DFT results

## zinc-blende GaP (space group F-43m)
r2SCAN results
magnetization M: 0.0 μB per atom

## CaF2 (space group Fm-3m)
r2SCAN results
magnetization M: 0.0 μB per atom

## Hf2CoGa8 (space group P4/mmm)
BEEF-vdW results
magnetization M: 0.0 μB per atom

## BaScPb (space group I4/mmm)
r2SCAN+rVV10 results
magnetization M: 0.0 μB per atom

## Tl₈Si₃Te₃S₇ (space group P1)
r2SCAN+rVV10 results
magnetization M: 0.0 μB per atom

## Sn₂OS (space group P4/nmm)
HSE06+D3 results
magnetization M: 0.0 μB per atom

## beta-Mn-type Pd₃Ag₂S
r2SCAN results
magnetization M: 0.0 μB per atom

## AcRuGe (space group I4₁md)
r2SCAN results
magnetization M: 0.0 μB per atom

## SrB₂C₂ (space group P4/mbm)
r2SCAN results
magnetization M: 0.0 μB per atom

## BaCo2Ge2 (space group I4/mmm)
PBE results
magnetization M: 0.0 μB per atom

## LaZr₃N₅ (space group Cm)
r2SCAN results
magnetization M: 0.0 μB per atom

## ScMg₃ (space group I-43m)
r2SCAN results
magnetization M: 0.0 μB per atom